Task: estimate the r2SCAN ΔSCF result for an amorphous ternary oxide containing gallium and zinc in a mole ratio of 1 to 1 (defect-free quenched configuration #3) (remark: such values missed their lab check; a learned potential made the glass).
Answer: change in the mean binding-energy difference O 1s less Ga 2p (relative to crystalline β-Ga2O3) 0.00 eV and change in the mean binding-energy difference O 1s less Zn 2p (relative to crystalline ZnO) 0.03 eV

Task: estimate the LAK ΔSCF on r2SCAN geometries result for amorphous Ga-Zn oxide (Ga:Zn = 2:1) (defect-free, quenched sample 5) (remark: such values missed their lab check; a learned potential made the glass).
Answer: change in the mean binding-energy difference O 1s less Ga 2p (relative to crystalline β-Ga2O3) -0.03 eV and change in the mean binding-energy difference O 1s less Zn 2p (relative to crystalline ZnO) -0.06 eV